First-principles data

the gas-phase dissociation IrFCl⁺ → IrCl⁺ + F / ωB97M-V//ωB97X-D3(BJ) (remark: not checked against measurements) / D(0 K) 3.36 eV
B-doped Σ7 (321)[-111] symmetric tilt grain boundary in fcc Rh, 1 solute atom per 0.81 nm² / RPBE (remark: only its sign in r2SCAN was checked against measurements) / Rice-Wang ΔW$_{sep}$ per solute, most favorable free-surface site on either side of the fracture (< 0 embrittling) 0.17 eV
isolated neutral Ge–Ru atom pair, lowest potential curve found, separated-atom asymptote set to zero / scalar-relativistic r2SCAN (remark: not checked against measurements) / V(r = 0.3 Å) 8835.3 eV / V(r = 0.35 Å) 5913.8 eV / V(r = 0.4 Å) 4105.1 eV / V(r = 0.45 Å) 2965.3 eV / V(r = 0.5 Å) 2146.9 eV / V(r = 0.6 Å) 1124.6 eV
[Ru(HO$_{2}$)(OH)$_{4}$(H$_{2}$O)]⁻(aq), octahedral, triplet, ligand bound by 1 O, protonated at O; ligand, in any protonation state: peroxide / ωB97M-V/SMD//B3LYP-D4 with no outer waters / Ru–O(ligand) Wiberg bond index 0.63 / minimum Ru–OH Wiberg bond order 0.52 / maximum Ru–OH Wiberg bond index 0.63 / Wiberg index of the ruthenium–water bond 0.23
bare W(110) surface, one impact of a neutral 25 eV Cl atom, normally incident, aimed 0.87 Å from a top-layer W atom and 0.84 Å from one 2.1 Å deep, substrate temperature 0 K, depths relative to the highest substrate atom, negative above it / r2SCAN molecular dynamics (remark: one trajectory, not a mean) / slab KE at t = 0.7 fs 0.00 eV / slab KE at t = 5.9 fs 0.00 eV / slab KE at t = 11 fs 0.01 eV / slab KE at t = 16.2 fs 0.03 eV / slab KE at t = 20.7 fs 1.54 eV / slab KE at t = 24.4 fs 5.46 eV
amorphous-phase InGaZnO$_{4}$, O atom (bonded to 1 In, 1 Ga and 2 Zn; 3.75 Å from the defect) at an O vacancy (charge 0; the missing O was bonded to 3 In and 1 Ga; nearest metals In at 1.9 Å, In at 2.0 Å, In at 2.5 Å, Ga at 2.5 Å and Ga at 2.9 Å) / HSE06 on r2SCAN geometries (remark: such values missed their lab check; a learned potential made the glass) / nuclear quadrupole coupling constant C_Q of ¹⁷O 3.09 MHz
the gas-phase reaction Al(CH2CHCH2)I2 → AlHI2 + CH2CCH2 / ωB97M-V//PBE0-D3(BJ) (remark: this method missed its lab check on main-group barriers) / ΔH‡ at 298 K for one step 183.8 kJ/mol
a-SiC:H with 42 at.% H (modeled as Si$_{40}$C$_{44}$H$_{60}$), one H2 molecule, lowest-energy interstitial site of one cell, centre 2.3 Å from the nearest pristine host atom, shortest nonbonded contact H···H 2.07 Å, static configuration / r2SCAN+rVV10 (remark: the glass is a bond-switching model) / net molecular charge (Bader) -0.01 e / bond distance within the molecule 0.748 Å / largest single-atom displacement of the glass network 0.06 Å / deformation energy of the glass 0.01 eV
TiO$_{2}$ in the rutile structure with Zr occupying 1 of the Ti sites in 8 formula units, (110) film clamped to the lattice of IrO2, space group P1, the ideal rutile cell's axes a ≤ b, single domain at 0 K and fixed strain / LDA (remark: the same calculation in r2SCAN+rVV10 missed its lab check; for one orientation of the dopants; the cell is polar, so this may be a frozen ferroelectric's response; undoped rutile TiO2 comes out much too soft) / static relative permittivity ε$_{r}$ (lowest principal value) 144 / intermediate principal value of the static permittivity tensor 186 / static dielectric constant ε$_{s}$ (largest principal component) 371
Na (sodium) (Im-3m) / r2SCAN + Boltzmann transport with electron-phonon scattering (remark: this method missed its lab check on Hall coefficients for a constant mean free path) / ordinary R$_{H}$ (295 K, B → 0) -2.34 ×10⁻¹⁰ m³/C / μ$_{Hall}$ (T = 295 K, e-ph scattering only) 79 cm2/V·s
gaseous WCl2Br2, name: dibromodichlorotungsten / B2GP-PLYP-D3(BJ)//ωB97X-D3(BJ) (remark: the singlet is spin-contaminated, so the true gap is probably about twice this) / E(singlet) − E(triplet) 0.32 eV
methylated amorphous SiO$_{2}$ with 2.8 Si-CH$_{3}$/nm² and 1.4 OH/nm² (model of SiOCH), reaction O-H* + SiMe3(OMe) → O-SiMe3* + MeOH (SiMe3(OMe) = methoxytrimethylsilane), lateral cell area: 1.45 nm² / HSE06-D3(BJ)//r2SCAN+rVV10 (remark: r2SCAN+rVV10 missed its lab check on barriers; one patch of a glass that a learned potential made; the slab may have a lower form) / activation energy from the adsorbed state 1.47 eV / ΔE$_{TS}$ (vs. separated reactants) 0.50 eV
Cu2O(100) with 5.6 bridging OH per nm² (a model of copper's native oxide), reaction O-H* + Mo(MeCp)(CO)2(NO) → O-Mo(CO)2(NO)* + MeCpH (Mo(MeCp)(CO)2(NO) = dicarbonyl(methylcyclopentadienyl)(nitrosyl)molybdenum), 1.43 nm² cell, gas at 10 Pa / transition-state theory on HSE06-D3(BJ)//r2SCAN+rVV10 (remark: r2SCAN+rVV10 missed its lab check on sticking probabilities) / lg(r$_{net}$ / s⁻¹) per site, competing pathways excluded, T = 150 °C -5.5 / lg(r$_{net}$ / s⁻¹) per site, competing pathways excluded, T = 250 °C -4.8 / lg(r$_{net}$ / s⁻¹) per site, competing pathways excluded, T = 350 °C -4.3 / lg(r$_{net}$ / s⁻¹) per site, competing pathways excluded, T = 450 °C -3.9
gaseous ClF2, name: chlorine difluoride / binary-encounter-Bethe (BEB) theory on Hartree-Fock orbitals with an ωB97M-V threshold (remark: not checked against measurements) / total electron ionization cross section at 15 eV 0.0905 Å² / total electron ionization cross section at 20 eV 0.631 Å² / total electron ionization cross section at 30 eV 2.08 Å² / total electron ionization cross section at 50 eV 3.73 Å² / total electron ionization cross section at 70 eV 4.41 Å² / total electron ionization cross section at 100 eV 4.70 Å²
GaN with 50% cation-site Sc doping in the layered-hexagonal (h-BN-type) phase, layers held planar, Ga$_{24}$Sc$_{24}$N$_{48}$ SQS supercell, one configuration, coherent with wurtzite (0001) at +2% biaxial strain / r2SCAN+rVV10 / Ga effective coordination number 3.7 / mean Ga bond length 1.965 Å / Sc effective coordination number 4.6 / mean Sc bond length 2.110 Å / N effective coordination number 4.0 / mean N bond length 2.034 Å
ZB indium phosphide, Fe substitutional on In ($\mathrm{Fe_{In}}$), charge q = 0, 2S = 5, n$_{def}$ = 1×10²⁰ cm⁻³ / r2SCAN + T-matrix and Boltzmann transport (remark: this method missed its lab check; leaves out scattering by the defect's spin or reorientation) / mean defect-induced phonon scattering rate at 0.5 THz 0.025 ns⁻¹ / mean defect-induced phonon scattering rate at 1 THz 0.59 ns⁻¹ / mean defect-induced phonon scattering rate at 1.5 THz 4.8 ns⁻¹ / mean defect-induced phonon scattering rate at 2 THz 25 ns⁻¹ / mean defect-induced phonon scattering rate at 3 THz 82 ns⁻¹